Crystal & Space group & Method & Remark & Volume [Å³/atom] \\
\hline
TiFe4In & F-43m & PBEsol & doubtful & 12.8 \\